Calculated properties

Compound; System; Method; Remark; Result
surface reaction H2(a) → 2 H(a) on ruthenium (0001) precovered with 1.9 Me-amd per square nanometre; 1.59 nm² cell, Me-amd: N,N'-dimethylacetamidinate; optB88-vdW//rev-vdW-DF2; the same calculation in rev-vdW-DF2 missed its lab check on clean surfaces' barriers; "transition-state energy relative to the adsorbed reactant 0.06 eV; activation barrier for the back reaction starting from separately adsorbed products 0.78 eV; saddle-point energy with respect to the gaseous reactant -0.37 eV"
reaction Rh(Me-amd)(CO)2* → Rh(CO)2* + Me-amd* on Rh(111); Me-amd: N,N'-dimethylacetamidinate; RPBE//rev-vdW-DF2; a ligand is bound by another atom than usual; transition-state energy relative to the adsorbed reactant 0.38 eV